low-cristobalite SiO2(101) with 4.9 single silanol groups per square nanometre, reaction O-Co(C5H5)* + NH3 → O-Co(NH2)* + CpH (co-reactant's ligand exchange; following O-H* + CoCp2 → O-Co(C5H5)* + CpH; the grafted Co is bonded to one O and one OH of the surface), lateral cell area of 1.63 nm² / r²SCAN+rVV10 (remark: this method missed its lab check on barriers; a spin crossing wasn't calculated; the reference surface isn't in its lowest form) / Ea from the adsorbed state: 1.67 eV / reverse reaction barrier relative to the adsorbed product state: 0.35 eV / overall barrier height, largest energy difference between any state and a later, higher one, counting desorption: 2.56 eV
diamond cubic Si, sulfur-hydrogen pair (S_Si–H_i), q = 0, S = 1/2, approximately C_3v symmetry / DD-PBE0 on HSE06 geometries (remark: the cell is far too small for this state) / sum of H atomic spin populations: 0.00 electrons / sum of S atomic spin populations: 0.04 electrons / sum of Si atomic spin populations: 0.95 electrons
4H-SiC [P63mc], W on Si's site, 4H polytype, quasi-cubic (k) Si site, charge +1, 1 unpaired electron, no free-carrier scattering, 1e20 defects/cm³, averaged over directions / r²SCAN + T-matrix and Boltzmann transport (remark: this method missed its lab check on dopants that give free carriers; the defect's scattering is probably a little low; leaves out scattering by the defect's spin or reorientation; rough, as its electronic state depends on the k-points) / 200 K lattice thermal conductivity: 163 W/(m K) / 400 K lattice thermal conductivity: 97.3 W/(m K) / 600 K lattice thermal conductivity: 72.6 W/(m K)
otherwise saturated H/Si(001)-(2×1) surface, reaction Ge2H5* + H* → GeH2* + GeH4(g) (elimination from an adsorbed fragment; the group's GeH3 leaves with the other site's H, and its Ge atom bonds to that site) at the two atoms of one dimer (Ge-Ge2H5 and Ge-H), lateral cell size 2.36 nm² / RPBE//r²SCAN+rVV10 (remark: not checked against measurements) / forward barrier, largest rise from a minimum to a saddle point: 2.13 eV
gaseous Fe(CO)2(NO), name: dicarbonyl(nitrosyl)iron / CCSD(T)//ωB97X-D3(BJ) (remark: not checked against measurements) / VIE: 7.63 eV / IE_ad: 7.20 eV / vertical electron affinity EA_v: 1.39 eV
monoclinic ZrO2 [P21/c, #14], chlorine-magnesium pair (Cl_O–Mg_Zr), charge -2, spin 1/2, on the O site with 3 Zr at a mean 2.09 Å, about C1 symmetry, nucleus: Zr with 7 O at 2.07 to 2.27 Å, 3.18 Å from the atom with the most spin / r²SCAN on HSE06 geometries / spin density integrated over the atom's Voronoi cell: 0.172 electrons
a-Al2O3/β-Ga2O3(-201), O atom (bonded to 3 Ga at 1.87 to 1.99 Å; 2.9 Å from the defect's centre; 3.1 Å into the β-Ga2O3 from the interface) at an O vacancy (charge +2; 3.1 Å into the β-Ga2O3 from the interface) in a stack / HSE (remark: one small model of the interface; the glass has partly ordered) / q_O (IAO, ground state): -0.76 e
clean TiN(100) surface after uptake of 1.4 S atoms/nm², removal of one surface atom as TiS(g), A = 0.71 nm² per surface cell / RPBE//r²SCAN+rVV10 (remark: not checked against measurements; a rebuilt layer, which a real surface needn't reach; an upper bound) / energy required for removal at the least strongly held site found, any ligands being taken from the surface: 6.37 eV
uncovered Cu2O (111) crystal face, etch step *Cu + *OH + HCl(g) → *Cu-Cl + H2O(g) (HCl turning OH into H2O; once the site has reacted with 1 HCl), 1.24 nm² slab model / RPBE//r²SCAN+rVV10 (remark: not checked against measurements; a barrierless path may exist; a higher saddle may lie on the way; other bonds change too; the saddle covers only a later part of the step; the saddle covers only part of the step; the surface is metastable, as it has a lower form) / activation energy of the reverse reaction starting from the adsorbed products: 0.83 eV
InSb [F-43m, #216], cleavage fracture on (111) planes, fracture surfaces ending in In and Sb layers respectively, originally 2.84 Å apart / r²SCAN / energy per unit area to pull the two half-crystals rigidly apart by 0.15 Å: 0.041 J m-2 / energy per unit area to pull the two half-crystals rigidly apart by 0.3 Å: 0.140 J m-2 / energy per unit area to pull the two half-crystals rigidly apart by 0.45 Å: 0.270 J m-2 / energy per unit area to pull the two half-crystals rigidly apart by 0.6 Å: 0.413 J m-2 / energy per unit area to pull the two half-crystals rigidly apart by 0.64 Å: 0.452 J m-2 / energy per unit area to pull the two half-crystals rigidly apart by 0.8 Å: 0.606 J m-2
IrF6 on NH-precovered Ir(211) (7.3 NH/nm²), lateral cell area: 1.09 nm² / rev-vdW-DF2 (remark: includes a transfer of charge that depends on the cell, and is probably overstated) / longest Ir-F bond length in the adsorbate: 1.96 Å
TiSi2 [Fddd, #70], phosphorus interstitial defect, P kicks out one Si and occupies its site, P2 partial pressure of 1 bar, neglecting compound formation / RPBE on rescaled r²SCAN geometries (remark: not checked against measurements; the lowest interstitial has a host atom off its site, which may take a high barrier to reach; in the undisturbed crystal it would dissolve less, bind to vacancies more strongly and perhaps move faster) / common logarithm of the equilibrium P-to-host atom ratio in solid solution at 100 °C: -23.6 / common logarithm of the equilibrium P-to-host atom ratio in solid solution at 400 °C: -14.8 / common logarithm of the equilibrium P-to-host atom ratio in solid solution at 800 °C: -10.7
amorphous Hf2Si2O5N2, reaction Si-O + NH3 → Si-NH2 + H-O of one molecule with one Si-O bond, at one 1.61 Å bond picked for a low product, with the attacked Si bonded to 3 O and 1 N, and the leaving O to 1 Si and 1 Hf at an angle of 97° to the bond / PBE0-D3(BJ) on r²SCAN+rVV10 geometries (remark: a learned potential made the glass; the highest of 2 saddles) / calculated HOMO–LUMO gap of the transition-state cell at Γ: 5.27 eV
HfN [Fm-3m], in shear on (110) along [1-10], other stresses relaxed / RPBE (remark: not checked against measurements; in r2SCAN an instability sets in before the peak) / critical engineering shear strain at the stress peak: 15.6 %
wurtzite GaN, cadmium-scandium pair (Cd_Ga–Sc_Ga), charge 0, spin 1/2, about Cs symmetry, nucleus: Ga with 4 N at 1.89 to 1.96 Å, 3.92 Å from the atom with the most spin, mean of 2 alike / HSE / ⁶⁹Ga quadrupole coupling constant: -8.53 MHz / quadrupolar asymmetry parameter ηQ: 0.68 / spin density integrated over the atom's Voronoi cell: -0.001 electrons / l = 0 projected spin population in the atom's PAW sphere: -0.001 electrons / atomic p spin population ρp (PAW sphere): -0.001 electrons / d-orbital spin population in the atom's PAW sphere: 0.001 electrons
the reaction SiIN(CH3)2* → SiN(CH3)2* + I* on Mo/Si-terminated tetragonal MoSi2(110) / harmonic transition-state theory on rev-vdW-DF2 (remark: this method missed its lab check on barriers; the saddle has no imaginary mode on a rigid slab) / log10(k_rev/s⁻¹) at 300 °C, per site at unit coverages: 12.4
Ru(0001) with hcp-site O at one-quarter-monolayer coverage in a (2×2) arrangement, band of the Pt-C stretch of CH3 bonded to Pt (one mode per cell) at the reacting site after the step Pt(MeCp)Me3 → Pt(MeCp)Me2* + Me*, A_cell = 1.0 nm² / rev-vdW-DF2 (remark: not checked against measurements; the product may have lower forms) / out-of-plane IR intensity per cell: 0.8 km/mol
Zn2SnO4 [P4122, #91], arsenic interstitial defect / DD-RSH-CAM (remark: a lower state may be missing; the guest may have taken a host atom's site; an unsure finite-size correction; the host's gap may be too wide; this method missed its lab check) / (3+/5+) level relative to the valence band maximum: 2.83 eV / (3+/5+) level's depth below the conduction band minimum: 1.95 eV
YCl3 + CH3OH → Y(CH3O)Cl2 + HCl (gas-phase protonolysis) / collision-limit rate theory on ωB97M-V//ωB97X-D3(BJ) (remark: this method missed its lab check on rates; no saddle was found, and the real rate may be far lower; the pair may be trapped as a complex) / log10 per-collision reaction probability (upper bound, 100 °C, high-pressure limit): -4.1 / log10 per-collision reaction probability (upper bound, 200 °C, high-pressure limit): -3.3 / log10 per-collision reaction probability (upper bound, 300 °C, high-pressure limit): -2.8 / log10 per-collision reaction probability (upper bound, 400 °C, high-pressure limit): -2.4
bilayer of GaSe-type GaInSe2 (Se-Ga-In-Se from the bottom) sliding from AbbA BaaB to AbbA CbbC stacking, stacking order: bottom → top, anions: uppercase / r²SCAN+rVV10 (remark: not checked against measurements; rough, as the fitted sliding curve is poor) / ΔE_slide out of AbbA BaaB stacking: 16.13 meV per unit cell / sliding barrier per area (out of AbbA BaaB stacking): 1.242 meV/Å² / barrier to slide out of AbbA CbbC stacking: 14.51 meV per unit cell
Ti substituting for Al at the coincidence interface of Al-terminated θ-CuAl2(001) with Ti(0001), substituting on the most open Al site, one solute atom per 1.08 nm², matched at 3:15 surface cells, rotated by 15°, Ti strained by 0.1% and -3.6% / r²SCAN (remark: not checked against measurements; an idealized interface, with no sites tried inside the Ti; the partner has distorted; the host has moments that may be an artifact; the interface was relaxed in a higher electronic state) / E_seg vs. substitutional solute in bulk CuAl2 (E_seg < 0: segregation favored): 0.58 eV
amorphous In-Ga-Zn oxide (In:Ga:Zn = 2:3:1), Zn atom (neighbours O at 1.95, 1.96, 1.99 and 2.05 Å; nearest metal Ga at 2.99 Å), defect-free, quenched sample 7 / LAK ΔSCF on r²SCAN geometries (remark: not checked against measurements; a learned potential made the glass) / Zn 2p BE shift vs. mean Zn BE of the defect-free film: -0.08 eV
the gas-phase ion-pair formation e⁻ + AsCl2(NEt2) → AsCl2⁻ + NEt2⁺ (rearranged) + e⁻ / CCSD(T)//ωB97X-D3(BJ) (remark: not checked against measurements; a ground state's spin is unsure) / 0 K thermochemical limit for the reaction: 5.96 eV
CO on CO-precovered (6.6 nm⁻²) Al/Co-terminated CoAl(110), lateral cell area: 0.91 nm² / rev-vdW-DF2 / q_ads (Bader): -0.29 e / adsorption-induced work function change: 0.06 eV / ω_max of the adsorbate (harmonic): 1971 cm⁻¹
TiO2-ended tetragonal SrTiO3(001) after HCl adsorption at 14.9 per nm² on the bare surface, A = 1.21 nm² per surface cell / HSE06//r²SCAN+rVV10 (remark: a rebuilt layer, which a real surface needn't reach) / valence band edge of the top half of the slab, referenced to the vacuum level: -8.72 eV / CBM of the slab's upper half vs. vacuum: -5.29 eV
ZnInGaO4 [R3m, #160], substitutional cobalt on the indium site, modeled as ordered, net defect charge +1 e, total spin 1/2 / HSE (remark: its small supercell probably lowers the symmetry) / minimum principal value of the onsite force-constant tensor Φii of the cobalt atom: 20.3 eV/Å² / intermediate principal value of the onsite force-constant tensor Φii of the cobalt atom: 27.3 eV/Å² / Co self-force constant along the stiffest principal axis: 27.3 eV/Å²
a bilayer of PtSSe (S-Pt-Se from the bottom) on HfS2 in AbC BcA stacking, sites lettered from the bottom, anions in capitals, strained to a common lattice / rev-vdW-DF2 (remark: not checked against measurements) / absolute VBM position (referenced to the vacuum above): -5.592 eV / energy of the conduction band bottom with the top-side vacuum level set to zero: -4.665 eV
HfZrO4 [Pc, #7], substitutional sulfur on the oxygen site, O site, CN = 2 Hf + 2 Zr, ⟨d⟩ = 2.19 Å, M = 0 μB (q = +6) and 1 μB (q = +5) / r²SCAN (remark: it has rearranged away from the named sites; one charge is never the lowest (negative U); an unsure charge correction; the carrier changes its orbital on the way; a lower structure may be missing; the host also self-traps holes; such barriers missed their lab check, and real ones can be far lower) / classical hole capture barrier at charge +5 from the configuration coordinate diagram: 0.00 eV / activation barrier for capture of a hole at charge +5, Marcus model: 0.01 eV
amorphous 1:3:6 indium-gallium-zinc oxide, O atom (bonded to 4 Zn; 3.16 Å from the defect) at an O vacancy holding one H (charge -1; as H on metal; the missing O was bonded to 1 Ga and 2 Zn; nearest metals Ga at 1.8 Å, Zn at 1.9 Å, Zn at 2.5 Å, Ga at 2.9 Å and Zn at 3.4 Å) / r²SCAN (remark: such values missed their lab check; a learned potential made the glass; it may ionize in a larger cell; metals trap two of the electrons, and in HSE06 such forms are almost never as stable as charge +1; the sign means little, as η is near 1) / C_Q (e²qQ/h) of ¹⁷O: -1.49 MHz / ηQ: 0.98
RuCl4 + HN(CH3)2 → Ru(N(CH3)2)Cl3 + HCl (protonolysis, gas phase) / transition-state theory with Eckart tunneling on ωB97M-V//ωB97X-D3(BJ) (remark: this method missed its lab check on rates; a ground state's spin is unsure) / decadic logarithm of the fraction of reactive collisions in the infinite-pressure limit at 100 °C: -6.8 / decadic logarithm of the fraction of reactive collisions in the infinite-pressure limit at 200 °C: -6.4 / decadic logarithm of the fraction of reactive collisions in the infinite-pressure limit at 300 °C: -6.1 / decadic logarithm of the fraction of reactive collisions in the infinite-pressure limit at 400 °C: -5.8
amorphous 3:2:1 indium-gallium-zinc oxide, In atom (bonded to 4 O at 2.04 to 2.13 Å), melt-quench model no. 5, without defects / r²SCAN (remark: such values missed their lab check, which had only other elements; a learned potential made the glass) / C_Q (e²qQ/h) of ¹¹⁵In: 262 MHz / ηQ: 0.41
C [Fd-3m, #227], aluminum-germanium pair (Al_C–Ge_C), lowest-energy structure taken separately for each charge / r²SCAN / relaxation volume at charge +1, Fermi level at the top of the valence band: 17.8 Å³ / trace of the relaxation volume tensor for q = +1, EF at the CBM: 18.6 Å³ / dΔE_f/dε for (001) in-plane biaxial strain (positive in tension), q = +1, εF = 0 at the VBM: -893 meV/% / rate of change of the formation energy with uniaxial-stress tensile strain along [110], q = +1, Fermi energy at the valence band edge, lowest value over orientations: -591 meV/% / strain coefficient of the formation energy (tension positive) for uniaxial loading along [110] with free lateral relaxation, most positive over orientations, charge +1, Fermi level at EV: -290 meV/%